DFT results

Within HSE06-D3(BJ)//r²SCAN+rVV10, the reaction N-H* + Zr(MeCp)2Me(OMe) → N-Zr(MeCp)2(OMe)* + CH4 (first ligand exchange) on β-Si3N4(0001) with NH2 at 6.0 × 10¹⁴ cm⁻² and NH at 6.0 × 10¹⁴ cm⁻² (lateral cell size 1.50 nm²) is found to have a calculated gap of the thin slab with its surface states (before the step) of 4.14 eV, a highest occupied level of the slab (before the step, relative to vacuum) of -4.86 eV, a lowest unoccupied level of the slab (before the step, relative to vacuum) of -0.73 eV, a calculated gap of the thin slab with its surface states (at the transition state) of 3.80 eV, a calculated gap of the thin slab with its surface states (after the step, with any gaseous product gone) of 4.10 eV and a highest occupied level of the slab (after the step, with any gaseous product gone, relative to vacuum) of -4.87 eV.
The reaction O-H* + GeH4 → O-GeH3* + H2 (first ligand exchange) on low-cristobalite SiO2(101) carrying 4.9 single (Q³) SiOH groups per 100 Å² (lateral cell size 1.63 nm²) was studied in HSE06-D3(BJ)//r²SCAN+rVV10, where its calculated gap of the thin slab with its surface states (before the step) equals 7.75 eV, its highest occupied level of the slab (before the step, relative to vacuum) equals -9.20 eV, its lowest unoccupied level of the slab (before the step, relative to vacuum) equals -1.45 eV, its calculated gap of the thin slab with its surface states (at the transition state) equals 5.75 eV, its calculated gap of the thin slab with its surface states (after the step, with any gaseous product gone) equals 7.43 eV and its highest occupied level of the slab (after the step, with any gaseous product gone, relative to vacuum) equals -8.71 eV.
The etch step (*Ge)GeH2(OH) + H2O(g) → *GeH + GeH2(OH)2(g) (H2O breaking the last Ge-Ge back bond) on Ge(111):H (1 H per top Ge) (1.25 nm² slab model) was studied in HSE06-D3(BJ)//r²SCAN+rVV10 (remark: its k-points omit Γ, so the gap may be too wide), where its calculated gap of the thin slab with its surface states (before the step) equals 1.82 eV, its highest occupied level of the slab (before the step, relative to vacuum) equals -5.07 eV, its lowest unoccupied level of the slab (before the step, relative to vacuum) equals -3.25 eV, its calculated gap of the thin slab with its surface states (at the transition state) equals 1.79 eV, its calculated gap of the thin slab with its surface states (after the step, with any gaseous product gone) equals 1.82 eV and its highest occupied level of the slab (after the step, with any gaseous product gone, relative to vacuum) equals -4.87 eV.
Within HSE06-D3(BJ)//r²SCAN+rVV10, the etch step (*Ge)(*Si)Si(OH)2 + H2O(g) + H2O(g) → (*Ge)Si(OH)3 + *SiH + H2O(g) (H2O breaking the Si-Si back bond, with a second H2O as the proton's relay; once the site has reacted with 1 H2O) on Si0.5Ge0.5(100)-(2×1), with one H on each dimer atom (at the Si that starts bonded to O at 1.64, O at 1.65, Si at 2.36 and Ge at 2.41 Å, whose 2.36 Å bond breaks, 1.22 nm² cell) (remark: its k-points omit Γ, so the gap may be too wide; one random arrangement of the alloy) is found to have a calculated gap of the thin slab with its surface states (before the step) of 2.10 eV, a highest occupied level of the slab (before the step, relative to vacuum) of -5.18 eV and a lowest unoccupied level of the slab (before the step, relative to vacuum) of -3.08 eV.
Within HSE06-D3(BJ)//r²SCAN+rVV10, the etch step (*Si)2SiI2 + HI(g) → (*Si)SiI3 + *SiH (HI breaking the Si-Si back bond; once the site has reacted with 1 HI) on Si(111):H (1 H per top Si) (1.15 nm² slab model) (remark: its k-points omit Γ, so the gap may be too wide) is found to have a calculated gap of the thin slab with its surface states (before the step) of 1.89 eV, a highest occupied level of the slab (before the step, relative to vacuum) of -5.62 eV and a lowest unoccupied level of the slab (before the step, relative to vacuum) of -3.73 eV.
Within r²SCAN+rVV10, the reaction O-H* + NbCl5 → O-NbCl4* + HCl (first ligand exchange) on hydroxylated monoclinic HfO2(-111), with 2.3 terminal OH and 2.3 bridging OH per nm² (1.31 nm² cell) is found to have a calculated gap of the thin slab with its surface states (before the step) of 4.84 eV.
Within HSE06-D3(BJ)//r²SCAN+rVV10, the etch step (*C)3Si• + SF4(g) → (*C)3SiF + SF3(g) (the dangling bond taking F from SF4) on 4H-SiC(0001):H (1 H per top Si) (0.98 nm² slab model) (remark: on the hexagonally stacked one of this polytype's two terraces) is found to have a calculated gap of the thin slab with its surface states (before the step) of 2.21 eV, a highest occupied level of the slab (before the step, relative to vacuum) of -5.63 eV, a lowest unoccupied level of the slab (before the step, relative to vacuum) of -3.42 eV and a calculated gap of the thin slab with its surface states (at the transition state) of 0.85 eV.